At the r²SCAN+rVV10//rev-vdW-DF2 level, the reaction Ti(N(CH3)2)2Cl2* → Ti(CH3NCH2)(N(CH3)2)Cl2* + H* on Al-terminated Al3Ti(110) precovered with 17.1 Al per nm² (in-plane cell area 1.4 nm²) (remark: the same calculation in rev-vdW-DF2 missed its lab check on clean surfaces' barriers; it binds differently on the clean surface) shows a coverage-induced shift of the transition-state energy from its clean-surface value, both relative to the gas phase of 1.01 eV.
According to PW6B95-D3(BJ)//ωB97X-D3(BJ), the reactant complex of the gas-phase abstraction Ir(acac)3 + H → Ir(CH3C(O)CHC(CH2)O)(acac)2 + H2 (doublet; acac: acetylacetonate) (remark: not checked against measurements) has a H(298 K) − ΣH(free reactants, 298 K) of -2.3 kJ/mol.
According to LAK on r²SCAN geometries, a hydroxyl's O at an O vacancy holding two H (charge +2) in amorphous 10:1:1 indium-gallium-zinc oxide (remark: such values missed their lab check; a learned potential made the glass; some sites include a lasting rearrangement of the glass) has a mean magnitude of the ¹⁷O quadrupolar coupling constant C_Q over 7 sites of 5.96 MHz, a lowest absolute value of C_Q(¹⁷O) across 7 sites of 2.51 MHz, a ¹⁷O NMR quadrupolar coupling magnitude abs(C_Q), highest of 7 sites of 7.06 MHz and a 1σ variation over 7 sites in the unsigned ¹⁷O NMR quadrupolar coupling C_Q of 1.64 MHz.
According to PBEsol ΔSCF on HSE06 geometries, an Al atom (bonded to 4 O at 1.72 to 1.87 Å; 2.0 Å from the defect's centre; 0.8 Å into the amorphous Al2O3 from the interface) at an O vacancy (charge +2; 0.6 Å into the amorphous In3GaZn2O8 from the interface) in a stack of amorphous In3GaZn2O8 with an amorphous Al2O3 overlayer (remark: atoms' shifts narrowly missed their lab check; one small model of the interface; includes a wider rearrangement of the stack; atoms move off their sites; the frozen core made Al's shifts 12% off in test molecules) has an Al 2p XPS peak shift toward higher binding energy from the average position inside the amorphous Al2O3 before the defect is introduced of 1.01 eV, a ΔE_init(Al 2p) relative to the mean binding energy inside defect-free a-Al2O3 of 1.06 eV and an Al 2p final-state shift, referenced to the mean peak position in the interior of the pristine amorphous Al2O3 of -0.05 eV.